Simulation summary

Formula & Symmetry & System & Functional & Remark & net magnetization [μB/atom] \\
\hline
HNiOCl(010) slab & R3m, No. 160 & film thickness 4.9 Å & HISS & - & 0.50 \\
ZnFe(101) slab & P4/mmm, No. 123 & film thickness 10.5 Å & r2SCAN meta-GGA & - & 1.26 \\
VS$_{2}$ (vanadium disulfide) & Cmce, No. 64 & - & r2SCAN+D3(BJ) & - & 0.32 \\
NiMg$_{4}$O$_{5}$ & C2/m, No. 12 & - & HISS & - & 0.20 \\
Ni$_{3}$Pt(10$\bar{1}$0) slab & R$\bar{3}$m, No. 166 & film thickness 4.5 Å & DFT-LDA & - & 0.63 \\
TiCsTe$_{2}$ & C2/c, No. 15 & - & GGA-PBEsol & - & 0.25 \\
NiDySb$_{2}$ & P4/nmm, No. 129 & - & GGA-PBEsol & - & 1.18 \\
CoAu5InSn & Pm & - & HISS & - & 0.25 \\
bcc Fe & Im-3m & (110) surface, 9.9 Å film & r2SCAN meta-GGA & - & 2.74 \\
Pt$_{5}$Rh$_{4}$ & - & (110)-oriented slab, ~12 Å thick ({100} of the parent cubic lattice), outermost Pt replaced by Ni & GGA-PBEsol & - & 0.34 \\
Pd2NiAu & R-3m & - & DFT-LDA & - & 0.30 \\
BaNiF$_{4}$ (barium nickel fluoride) & Cmc2$_{1}$, No. 36 & (010) facet, film thickness 14.4 Å & HSE06 hybrid DFT & - & 0.33 \\
InTi$_{2}$Hf$_{3}$ & - & (010)-oriented slab, ~13 Å slab cut parallel to {110} of the tetragonal parent structure, with Mn occupying the outermost Ti sites & GGA-PBEsol & - & 0.45 \\
MnCrVGe & F$\bar{4}$3m, No. 216 & - & r2SCAN+rVV10 & doubtful & 0.50 \\
Fe6PdPt & P4/mmm & - & r2SCAN meta-GGA & doubtful: this method may have relaxed the cell to another structure than the given one & 2.33 \\
Bi$_{2}$FeF$_{8}$(010) slab & C2/m, No. 12 & film thickness 3.7 Å & r2SCAN+rVV10 & - & 0.36 \\